First-principles data

With DD-r²SCANH, we obtain for TiSiC2 in P63mc (-1.5% biaxial strain in the (10-10) plane) a calculated smallest direct gap of 1.551 eV. With AM05, we obtain for pyrochlore Y2Hf2O7 in Fd-3m a calculated smallest direct gap of 3.261 eV. With HSE, we obtain for CdZn3STe3 in R3m a calculated smallest direct gap of 1.769 eV. Calculations on rhombohedral ScInO₃ in R-3 with GW (G0W0 from r²SCAN) yield a calculated smallest direct gap of 5.166 eV. With HSE12s, we obtain for orthorhombic Li₃ClI₂ in Imm2 (-0.75% (001) biaxial strain) a calculated smallest direct gap of 5.258 eV. With r²SCAN+SOC, we obtain for LaSc5O9 in Cm (-1.6% uniaxial strain along [010]) a calculated smallest direct gap of 3.797 eV. With r²SCAN+D3(BJ), we obtain for tetragonal GeS₂ in P4₂/nmc (+2.4% shear deformation between [100] and [001]) a calculated smallest direct gap of 1.786 eV. With r²SCAN0, we obtain for K2Li2ThO4 in C2/m a calculated smallest direct gap of 5.690 eV. Calculations on CsNbOBrCl3 in P1 with DD-r²SCANH yield a calculated smallest direct gap of 4.854 eV. With PBEsol+D3, we obtain for monoclinic HgZn₅S₄Te₂ in Cm a calculated smallest direct gap of 0.651 eV. Calculations on tetragonal Al₂Se₅ in I4/m (under uniaxial strain of +2% in the [100] direction) with HSE yield a calculated smallest direct gap of 2.496 eV. Calculations on tetragonal NaRbSeO₄ in I-4 with MS-B86bl yield a calculated smallest direct gap of 4.334 eV. With SOGGA11-X, we obtain for trigonal Cd₅HgTe₆ in P31m a calculated smallest direct gap of 2.848 eV. Calculations on tetragonal In₄Ga₃AlAs₈ in P-4m2 with GW (G0W0 from HSE06) yield a calculated smallest direct gap of 1.068 eV. Calculations on orthorhombic SrSn₄Se₂S₃ in Immm (lattice parameters set to SrPb₄Se₂S₃ values) with GW (G0W0 from HSE06) yield a calculated smallest direct gap of 0.755 eV. With HSE, we obtain for tetragonal Ba₂IrH₅ in I4mm a calculated smallest direct gap of 0.738 eV. With PBEsol+D3(BJ), we obtain for tetragonal CuAgZnGeS₄ in I-4 (+1.12% shear deformation between [110] and [001]) a calculated smallest direct gap of 0.370 eV. With evGW@r²SCAN, we obtain for tetragonal Cu₂GaScTe₄ in I-4 (lattice parameters set to Cu₂GaAlTe₄ values) a calculated smallest direct gap of 1.913 eV. Calculations on trigonal AlSnTe₃ in P-31m (-2% (0001) biaxial strain) with r²SCAN+rVV10 yield a calculated smallest direct gap of 0.986 eV. With AM05, we obtain for monoclinic KAgO₂ in C2/c a calculated smallest direct gap of 1.553 eV. Calculations on monoclinic SnW₂Se₆ in C2/m with HISS+SOC (remark: doubtful: the gap is so narrow that the bands may be crossed or inverted) yield a calculated smallest direct gap of 0.103 eV. Calculations on cubic Pb₂AlNbO₆ in Fm-3m with PBEsol0 yield a calculated smallest direct gap of 4.918 eV. Calculations on monoclinic Ca₃ZnO₄ in Pm with r²SCANh yield a calculated smallest direct gap of 3.512 eV. Calculations on trigonal Zn₆S₃Se₂Te in P3m1 with HSEsol+SOC yield a calculated smallest direct gap of 0.891 eV. With WC, we obtain for trigonal Cd₂Mg₂SSe₃ in P3m1 a calculated smallest direct gap of 1.149 eV. With DD-RSH-CAM, we obtain for tetragonal Rb₃TlCl₄ in I4/mmm (-3% (100) biaxial strain) a calculated smallest direct gap of 6.267 eV. Calculations on cubic BaSiF₆ in Fm-3m (+1.5% (001) biaxial strain) with HISS yield a calculated smallest direct gap of 9.990 eV. Calculations on tetragonal Mg₂CdZnO₄ in P-4m2 (6 GPa) with WC yield a calculated smallest direct gap of 1.365 eV. With PBEsol+D3(BJ), we obtain for tetragonal LiAg₂SbS₄ in I-4 (under uniaxial strain of +1% in the [110] direction) a calculated smallest direct gap of 0.827 eV. Calculations on MoN2 in P-6m2 with mTASK yield a calculated smallest direct gap of 1.322 eV. Calculations on monoclinic BiRhCl₆ in C2 (lattice parameters set to BiRhBr₆ values) with rMGGAC yield a calculated smallest direct gap of 2.195 eV. With rev-vdW-DF2, we obtain for Ga2AlBP4 in Amm2 a calculated smallest direct gap of 0.938 eV.